DFT results

a-SiO_x with x = 1.75 (simulation cell: Si40O70), one HF molecule, most stable site in a single supercell, center 2.57 Å from the nearest unperturbed host atom, shortest guest–host distance d(H–O) = 1.64 Å by rev-vdW-DF2 on r2SCAN+rVV10 geometries (remark: not checked against measurements; the glass is a bond-switching model) -> solution energy (from the free gas, negative if bound) -0.45 eV
interstitial Ni in PSG, P/Si = 0.125, charge state q = +2, electron chemical potential at midgap, average over the cells' most stable sites by r²SCAN (remark: not checked against measurements; the glass is a bond-switching model) -> solution energy (against bulk Ni) 3.39 eV, solution energy (against a free Ni atom) -1.20 eV
extra Ag atom in borosilicate glass with four B to 15 Si, charge state q = +1, electron chemical potential at midgap, average over the cells' most stable sites by PBEsol on r2SCAN geometries (remark: not checked against measurements; the glass is a bond-switching model) -> solution energy (against bulk Ag) 2.24 eV, solution energy (against a free Ag atom) -0.85 eV
Ta2AlC in P6_3/mmc, no. 194, fluorine trapped by the aluminum vacancy, F neighboring 2 Al and 2 Ta, vacancy creation included, reference states: F2(g) for added F, elemental aluminum for removed Al by RPBE on rescaled r2SCAN geometries (remark: not checked against measurements) -> solution energy (without zero-point energy) -0.13 eV, solution energy (with zero-point energy from r2SCAN) -0.11 eV
an extra Ni atom in amorphous La2O3, charge +3, Fermi level at mid-gap, mean over cells' lowest sites by PBEsol on r2SCAN geometries (remark: not checked against measurements; a learned potential made the glass; the glass settled further in some cells) -> solution energy (against bulk Ni) 2.38 eV, solution energy (against a free Ni atom) -3.08 eV
Mo3Al in Pm-3n, Na on Al's site, rich limits set by the pure elements or spontaneous vacancies, ignoring other compounds by PBEsol on r2SCAN geometries (remark: not checked against measurements) -> solution energy (Mo-rich, Na from bulk Na) 3.65 eV, solution energy (Al-rich, Na from bulk Na) 4.61 eV
Ni2Si in Pnma, interstitial W by r²SCAN (remark: not checked against measurements; it pushes an atom of Ni off its site) -> solution energy (against bulk W) 4.40 eV
Ta in P4_2/mnm, no. 136, C interstitial (C_i), most favorable C site, 7-fold coordinated by Ta, μ_C = μ(diamond) by r2SCAN+rVV10 on rescaled r2SCAN geometries (remark: the same calculation in r2SCAN missed its lab check on heats of solution) -> solution energy (without zero-point energy) -0.87 eV